DFT results

neutral Rb atom interacting with a neutral In atom in vacuum, lowest electronic state found, classical scattering by the repulsive part of the potential, Rb striking In at rest, by laboratory energy / scalar-relativistic r2SCAN (remark: not checked against measurements) / Sn at 174 eV 443 eV Å² / Sn at 523 eV 819 eV Å² / Sn at 1744 eV 1530 eV Å² / Sn at 5233 eV 2400 eV Å²
neutral F atom interacting with a neutral Cs atom in vacuum, lowest electronic state found, classical scattering by the repulsive part of the potential, Cs striking F at rest, by laboratory energy / scalar-relativistic r2SCAN (remark: not checked against measurements) / Sn at 800 eV 574 eV Å² / Sn at 2399 eV 1070 eV Å² / Sn at 7996 eV 1750 eV Å² / Sn at 23987 eV 2430 eV Å²
neutral K atom interacting with a neutral Pb atom in vacuum, lowest electronic state found, classical scattering by the repulsive part of the potential, Pb striking K at rest, by laboratory energy / scalar-relativistic r2SCAN (remark: not checked against measurements) / Sn at 630 eV 846 eV Å² / Sn at 1890 eV 1520 eV Å² / Sn at 6299 eV 2690 eV Å² / Sn at 18898 eV 4150 eV Å²
an isolated pair of neutral H and Cd atoms, lowest electronic state found, classical scattering by the repulsive part of the potential, H striking Cd at rest, by laboratory energy / scalar-relativistic r2SCAN (remark: not checked against measurements) / Sn at 101 eV 1.91 eV Å² / Sn at 303 eV 2.79 eV Å² / Sn at 1009 eV 3.42 eV Å² / Sn at 3027 eV 3.27 eV Å²
neutral Ne atom interacting with a neutral Ag atom in vacuum, lowest electronic state found, classical scattering by the repulsive part of the potential, Ne striking Ag at rest, by laboratory energy / scalar-relativistic r2SCAN (remark: not checked against measurements) / Sn at 119 eV 104 eV Å² / Sn at 356 eV 183 eV Å² / Sn at 1187 eV 303 eV Å² / Sn at 3561 eV 426 eV Å²
an isolated pair of neutral As and Xe atoms, lowest electronic state found, classical scattering by the repulsive part of the potential, As striking Xe at rest, by laboratory energy / scalar-relativistic r2SCAN (remark: not checked against measurements) / Sn at 157 eV 380 eV Å² / Sn at 471 eV 695 eV Å² / Sn at 1571 eV 1270 eV Å² / Sn at 4712 eV 1990 eV Å²
neutral Al atom interacting with a neutral Se atom in vacuum, lowest electronic state found, classical scattering by the repulsive part of the potential, Al striking Se at rest, by laboratory energy / scalar-relativistic r2SCAN (remark: not checked against measurements) / Sn at 134 eV 169 eV Å² / Sn at 402 eV 288 eV Å²
an isolated pair of neutral B and Ag atoms, lowest electronic state found, classical scattering by the repulsive part of the potential, Ag striking B at rest, by laboratory energy / scalar-relativistic r2SCAN (remark: not checked against measurements) / Sn at 1098 eV 428 eV Å² / Sn at 3294 eV 758 eV Å² / Sn at 10979 eV 1170 eV Å² / Sn at 32936 eV 1510 eV Å²
neutral S atom interacting with a neutral Cl atom in vacuum, lowest electronic state found, classical scattering by the repulsive part of the potential, Cl striking S at rest, by laboratory energy / scalar-relativistic r2SCAN (remark: not checked against measurements) / Sn at 211 eV 342 eV Å² / Sn at 632 eV 581 eV Å² / Sn at 2106 eV 840 eV Å² / Sn at 6317 eV 1080 eV Å²
neutral Al atom interacting with a neutral Ar atom in vacuum, lowest electronic state found, classical scattering by the repulsive part of the potential, Ar striking Al at rest, by laboratory energy / scalar-relativistic r2SCAN (remark: not checked against measurements) / Sn at 248 eV 392 eV Å² / Sn at 744 eV 599 eV Å² / Sn at 2481 eV 879 eV Å² / Sn at 7442 eV 1090 eV Å²
neutral Be atom interacting with a neutral Ne atom in vacuum, lowest electronic state found, classical scattering by the repulsive part of the potential, Ne striking Be at rest, by laboratory energy / scalar-relativistic r2SCAN (remark: not checked against measurements) / Sn at 324 eV 171 eV Å² / Sn at 972 eV 252 eV Å² / Sn at 3239 eV 275 eV Å² / Sn at 9717 eV 260 eV Å²
neutral Ne atom interacting with a neutral Cu atom in vacuum, lowest electronic state found, classical scattering by the repulsive part of the potential, Cu striking Ne at rest, by laboratory energy / scalar-relativistic r2SCAN (remark: not checked against measurements) / Sn at 415 eV 390 eV Å² / Sn at 1245 eV 671 eV Å² / Sn at 4149 eV 1060 eV Å² / Sn at 12447 eV 1470 eV Å²
an isolated pair of neutral Kr and Sb atoms, lowest electronic state found, classical scattering by the repulsive part of the potential, Sb striking Kr at rest, by laboratory energy / scalar-relativistic r2SCAN (remark: not checked against measurements) / Sn at 245 eV 636 eV Å² / Sn at 736 eV 1170 eV Å² / Sn at 2453 eV 2140 eV Å² / Sn at 7359 eV 3350 eV Å²
an isolated pair of neutral Ca and Fe atoms, lowest electronic state found, classical scattering by the repulsive part of the potential, Fe striking Ca at rest, by laboratory energy / scalar-relativistic r2SCAN (remark: not checked against measurements) / Sn at 239 eV 341 eV Å² / Sn at 718 eV 626 eV Å² / Sn at 2393 eV 1140 eV Å² / Sn at 7180 eV 1650 eV Å²
neutral Co atom interacting with a neutral Ru atom in vacuum, lowest electronic state found, classical scattering by the repulsive part of the potential, Co striking Ru at rest, by laboratory energy / scalar-relativistic r2SCAN (remark: not checked against measurements) / Sn at 158 eV 269 eV Å² / Sn at 475 eV 525 eV Å² / Sn at 1583 eV 1010 eV Å² / Sn at 4749 eV 1640 eV Å²
an isolated pair of neutral Cl and Nb atoms, lowest electronic state found, classical scattering by the repulsive part of the potential, Cl striking Nb at rest, by laboratory energy / scalar-relativistic r2SCAN (remark: not checked against measurements) / Sn at 138 eV 220 eV Å² / Sn at 414 eV 402 eV Å² / Sn at 1382 eV 668 eV Å² / Sn at 4145 eV 962 eV Å²